DFT results

DFT (PBE) gives NdAuPb [P63mc] a theoretical band gap of 0.0 eV.
EAM (force field) gives gold (Au) a bulk modulus of 167 GPa. In the lab, Au (Fm-3m) shows a bulk modulus of 171 GPa.
DFT (PBE) predicts that orthorhombic Al2GaP2As [Imm2] has a density of 3.317 g/cm³, a mean distance to the nearest neighbour of 2.406 Å, a lattice constant a of 3.948 Å, a lattice constant b of 3.949 Å, a lattice constant c of 16.73 Å and a mean distance from the Al site to its 4 nearest neighbours of 2.410 Å.
DFT (PBEsol) predicts that rhombohedral gallium bismuthide (GaBi) [R-3m] (remark: doubtful) has an energy relative to the CsCl type structure of 49.80 meV/atom.